Calculated properties

When Mn<sub>2</sub>FeGa (space group Fm-3m, No. 225) is calculated with MACE-MPA-0 (machine-learned potential), the lowest zone-centre optic mode frequency (negative when imaginary) is 186.0 cm⁻¹. We ran MACE-MPA-0 (machine-learned potential) on Pt<sub>5</sub>Pd<sub>3</sub> (space group P4/mmm, No. 123) and found that its lowest zone-centre optic mode frequency (negative when imaginary) is 42.21 cm⁻¹. We ran PET-OMat-S (machine-learned potential) on wolframite-type iron(II) molybdate and found that its lowest zone-centre optic mode frequency (negative when imaginary) is 101.8 cm⁻¹. When Sc<sub>6</sub>IrAs<sub>2</sub> (space group P-62m, No. 189) is calculated with DFT (PBEsol), the lowest zone-centre optic mode frequency (negative when imaginary) is 51.97 cm⁻¹. When ScTlGeCl<sub>6</sub> (space group P312, No. 149) is calculated with DFT (PBEsol), the lowest zone-centre optic mode frequency (negative when imaginary) is 23.06 cm⁻¹. We ran PET-OMat-S (machine-learned potential) on TiFe<sub>2</sub>Rh (space group F-43m, No. 216) and found that its lowest zone-centre optic mode frequency (negative when imaginary) is 201.5 cm⁻¹. We ran SevenNet-l3i5 (machine-learned potential) on RhGeO4 (space group Cmmm) and found that its lowest zone-centre optic mode frequency (negative when imaginary) is 58.47 cm⁻¹. We ran PET-OMAD-S (machine-learned potential) on ZrRh<sub>5</sub>In<sub>4</sub> (space group P4/mmm, No. 123) and found that its lowest zone-centre optic mode frequency (negative when imaginary) is 52.57 cm⁻¹. When Zr<sub>2</sub>FeSi<sub>2</sub> (space group P4/mbm, No. 127) is calculated with PET-OMat-S (machine-learned potential), the lowest zone-centre optic mode frequency (negative when imaginary) is 66.11 cm⁻¹. We ran DFT (PBEsol) on Ti<sub>5</sub>In (space group Amm2, No. 38) and found that its lowest zone-centre optic mode frequency (negative when imaginary) is 45.19 cm⁻¹. When Sc<sub>3</sub>RhGa<sub>3</sub>Si<sub>2</sub> (space group P-62m, No. 189) is calculated with PET-OMat-S (machine-learned potential), the lowest zone-centre optic mode frequency (negative when imaginary) is 129.1 cm⁻¹. We ran DFT (PBEsol) on Mg<sub>3</sub>Y<sub>2</sub>Au<sub>4</sub> (space group P-3m1, No. 164) and found that its lowest zone-centre optic mode frequency (negative when imaginary) is 28.18 cm⁻¹. When FeIr<sub>5</sub> (space group Cm, No. 8) is calculated with DFT (PBEsol), the lowest zone-centre optic mode frequency (negative when imaginary) is 91.45 cm⁻¹. When double perovskite La<sub>2</sub>NiTiO<sub>6</sub> is calculated with DFT (PBEsol), the lowest zone-centre optic mode frequency (negative when imaginary) is 79.12 cm⁻¹. When Ag2GeSbS4 (space group Pmn21) is calculated with PET-OMAD-S (machine-learned potential), the lowest zone-centre optic mode frequency (negative when imaginary) is 36.06 cm⁻¹. When SrCuAsF (space group P4/nmm, No. 129) is calculated with PET-MAD-S 1.6 (machine-learned potential), the lowest zone-centre optic mode frequency (negative when imaginary) is 75.67 cm⁻¹. We ran PET-OMat-S (machine-learned potential) on RuCu<sub>2</sub>Al<sub>3</sub> (space group P4/mmm, No. 123) and found that its lowest zone-centre optic mode frequency (negative when imaginary) is 113.6 cm⁻¹. We ran MACE-MPA-0 (machine-learned potential) on MgCuAs (space group P3m1, No. 156) and found that its lowest zone-centre optic mode frequency (negative when imaginary) is 56.09 cm⁻¹. When CoAg<sub>2</sub>Al<sub>2</sub> (space group R3m, No. 160) is calculated with DFT (PBEsol), the lowest zone-centre optic mode frequency (negative when imaginary) is 51.86 cm⁻¹. We ran DFT (PBEsol) on BeZnGe<sub>2</sub>As<sub>4</sub> (space group I-4, No. 82) and found that its lowest zone-centre optic mode frequency (negative when imaginary) is 80.82 cm⁻¹. We ran DFT (PBEsol) on V7Si (space group I4/mmm) and found that its lowest zone-centre optic mode frequency (negative when imaginary) is 135.2 cm⁻¹. We ran DFT (PBEsol) on Cu<sub>2</sub>GeO<sub>3</sub> (space group Cc, No. 9) and found that its lowest zone-centre optic mode frequency (negative when imaginary) is 61.34 cm⁻¹. When Cr<sub>4</sub>Ru (space group I4/m, No. 87) is calculated with DFT (PBEsol), the lowest zone-centre optic mode frequency (negative when imaginary) is 158.5 cm⁻¹. When Pd4Ni5 (space group I4/mmm) is calculated with DFT (r2SCAN), the lowest zone-centre optic mode frequency (negative when imaginary) is -479.0 cm⁻¹.